DFT results

| crystal | symmetry | case | theory | remark | transverse orbital magnetoresistance ratio averaged over three axes for field times mean free path of 100 T nm [%] | transverse orbital magnetoresistance ratio averaged over three axes for field times mean free path of 1000 T nm [%] | orbital Δρ/ρ (B ∥ I, three-axis average, Bℓ = 100 T nm) [%] | orbital Δρ/ρ (B ∥ I, three-axis average, Bℓ = 1000 T nm) [%] |
|---|---|---|---|---|---|---|---|---|
| Lu6Ni2Ga | Immm | r2SCAN structure, axes a < b < c | r2SCAN + Boltzmann transport with a constant mean free path | not checked against measurements | 4.4 | 100 | 2.2 | 34 |